DFT results

Within r²SCAN+rVV10 with dielectric-dependent hybrid r²SCAN band edges, the ZnSnAs$_2$(100) (I$\bar{4}$2d)/InAs(100) (F$\bar{4}$3m) heterojunction, lattice match 3 (remark: not checked against measurements) is found to have a VBO (ZnSnAs$_2$ relative to InAs) of 0.17 eV and a CBO (ZnSnAs$_2$ relative to InAs) of 0.51 eV.

Within r²SCAN with HSE06 band edges, the Hf$_5$Si$_3$/Si(110) interface, with segregated Te (remark: this method failed its lab check) is found to have an n-type Schottky barrier height of 0.17 eV and a p-type Schottky barrier height of 0.94 eV.